Calculated properties

crystal  system  theory  remark  soft-mode frequency along a [cm-1]  soft-mode frequency along b [cm-1]  soft-mode frequency along c [cm-1]  soft-mode share of the ionic permittivity along a  soft-mode share of the ionic permittivity along b  soft-mode share of the ionic permittivity along c
Zr-doped CaTiO<sub>3</sub> perovskite (5 Zr replacing Ti per 8 f.u.)  P1, one SQS, σ<sub>ij</sub> = 0, pseudocubic frame with a ≤ b ≤ c  r2SCAN+rVV10  this method missed its lab check; the cell is polar, so this may be a frozen ferroelectric's response  201  81  185  0.34  0.22  0.06
perovskite-phase CaTiO<sub>3</sub> with 2 aluminum substituted for titanium and 1 oxygen vacancy for every 8 formula units  minimum-energy configuration among those sampled, fully optimized, P1 symmetry, a ≤ b ≤ c in pseudocubic notation  DFT-LDA  the same calculation in r2SCAN+rVV10 missed its lab check; the cell is polar, so this may be a frozen ferroelectric's response  131  202  57  0.12  0.12  0.27
(Lu, Ta) co-doped anatase TiO<sub>2</sub> (1 Lu_Ti + 1 Ta_Ti in 8 f.u.)  energetically preferred among sampled configurations, mechanically free, P2 structure, axes a ≤ b of the anatase parent cell  DFT (PBEsol)  the same calculation in r2SCAN+rVV10 missed its lab check; functionals disagree on whether it's polar; the cell is polar, so this may be a frozen ferroelectric's response  222  222  98  0.24  0.24  0.14
anatase TiO<sub>2</sub> co-doped with 1 Al and 1 V on Ti sites per 8 formula units  energetically preferred among sampled configurations, mechanically free, P2 structure, axes a ≤ b of the anatase parent cell  DFT (PBEsol)  the same calculation in r2SCAN+rVV10 missed its lab check; functionals disagree on whether it's polar; the cell is polar, so this may be a frozen ferroelectric's response  39  39  217  0.39  0.39  0.14
anatase TiO2 with 2 Ga for Ti and 1 Mo for Ti in 8 formula units  lowest arrangement found, stress-free, space group Cm, the ideal anatase cell's axes a ≤ b  DFT-LDA  the same calculation in r2SCAN+rVV10 missed its lab check  260  159  318  0.33  0.13  0.31
anatase-type TiO<sub>2</sub> containing 1 oxygen vacancy and 2 Ti-site Nd for every 8 formula units  energetically preferred among sampled configurations, mechanically free, P1 structure, axes a ≤ b of the anatase parent cell  DFT (PBEsol)  the same calculation in r2SCAN+rVV10 missed its lab check; the anatase cell is probably only metastable; the anatase cell is partly reconstructed  214  188  578  0.13  0.15  0.12
perovskite-type SrZrO<sub>3</sub>  coherent (001) layer, biaxial misfit strain u<sub>m</sub> = 0%, Pnma phase, pseudo-cubic axes ordered a ≤ b  DFT-LDA  the same calculation in r2SCAN+rVV10 missed its lab check; r2SCAN+rVV10 missed a lab check of how strain shifts anatase's soft mode  153  113  194  0.16  0.29  0.21
rutile TiO<sub>2</sub> supercell (8 formula units) with 2 La substituting for Ti and 2 F for O  space group P1, lowest-energy configuration sampled, fully relaxed at zero pressure, a ≤ b in the parent rutile frame  DFT-LDA  the same calculation in r2SCAN+rVV10 missed its lab check; the rutile cell is partly reconstructed; undoped rutile TiO2 comes out much too soft  162  224  128  0.07  0.18  0.11